Simulation summary

We ran r²SCAN on Sr7PdRh8Te8O48 (space group C2) and found that its mean atomic volume is 13.8 Å^3/atom. When LaAu5Cd (space group I-4m2) is calculated with r²SCAN, the theoretical electronic band gap is 0.00 eV. We ran HSE06 on TbCuTe2 (space group P3m1) (remark: 4f levels left out) and found that its theoretical electronic band gap is 1.08 eV. When Dy4Ni3Ir (space group Pmm2) is calculated with r²SCAN, the bulk modulus is 90 GPa.